Calculated properties

(Mg, Nb)-codoped w-GaN with Mg on 33.3% and Nb on 16.7% of cation sites, unstressed, disorder represented by a single Ga24Mg16Nb8N48 quasirandom cell
functional: r2SCAN
remark: not checked against measurements
lattice constant a: 3.306 Å
cell parameter c: 5.209 Å

RuAl in Pm-3m, S trapped at a vacancy of Ru
functional: r2SCAN+rVV10 on rescaled r2SCAN geometries
remark: not checked against measurements
common logarithm of the vacancy content per matrix atom that puts half of the S in S–vacancy complexes at 100 °C: -48.8
common logarithm of the vacancy content per matrix atom that puts half of the S in S–vacancy complexes at 400 °C: -27.7
common logarithm of the vacancy content per matrix atom that puts half of the S in S–vacancy complexes at 800 °C: -17.9

(21-30) 180° domain wall in wurtzite Al0.546Sc0.454N, IDB* structure, kink-kink separation 2.5 cells, kink-mediated wall motion using the existing kinks, one random occupation of 216 sites
functional: r2SCAN+rVV10
remark: not checked against measurements
wall energy: 201 mJ/m²

HfRh in Pm-3m, r2SCAN structure
functional: r2SCAN
remark: the lattice has imaginary phonons at 295 K in one or more functionals
resistivity–mean free path product, constant-λ approximation: 6.21 ×10⁻¹⁶ Ω m²

MFM capacitor at V = 0 (film: Pca21 HfO2 (001), both electrodes: Mo (110)), body-centred cubic Mo strained onto a film of 8 cation planes, atomically abrupt contacts, single-domain state, zero of polarisation at cubic fluorite
functional: r2SCAN+rVV10
remark: the same calculation in HSE06 missed its lab check
electron Schottky barrier height with polarization pointing away from the interface: 2.02 eV
φBn at the interface where P points from the film into the electrode: 2.24 eV
hole injection barrier at the electrode from which the polarization points away: 2.97 eV
EF − EV at the interface that the polarisation points towards: 2.74 eV

reaction Ti(N(CH3)2)3(Cp)* → Ti(CH3NCH2)(N(CH3)2)2(Cp)* + H* on Si-terminated C54-TiSi2(111)
functional: r2SCAN+rVV10//rev-vdW-DF2
remark: the same calculation in rev-vdW-DF2 missed its lab check; the barrier may be too low, as DFT didn't follow the whole path
forward barrier Ea,fwd, referenced to the adsorbed reactant: 1.12 eV
transition-state energy referenced to the vapor-phase reactant: -0.24 eV

TaB2 in P6/mmm, interstitial H, most stable site, H next to 2 B and 3 Ta, H taken from H2 gas
functional: RPBE on rescaled r2SCAN geometries
remark: not checked against measurements; the real crystal is probably full of vacancies, unlike this ideal one
dissolution energy neglecting zero-point vibrations: 2.67 eV
solution energy including r2SCAN zero-point energy: 2.76 eV

TiHNF on N/Ti-terminated TiN(100)
functional: r2SCAN+rVV10//rev-vdW-DF2
remark: the same calculation in rev-vdW-DF2 missed its lab check
formation energy w.r.t. Ti(s) + HF(g) + NH3(g) + H2(g): -2.93 eV